Formula  Symmetry  Case  Functional  Result
Cu$_{2}$AgPt$_{9}$  P4/mmm  Ag-site In, site fraction 1/4  DFT (r2SCAN)  cell parameter a 3.906 Å; cell parameter along the c axis 11.70 Å; average of the 12 shortest interatomic distances from the doping site 2.811 Å; ΔV$_{atom}$/V$_{atom}$ 0.325 %
Sc$_{2}$SbTe  R-3m  -  DFT (r2SCAN)  cell parameter a 4.160 Å; cell parameter along the c axis 20.46 Å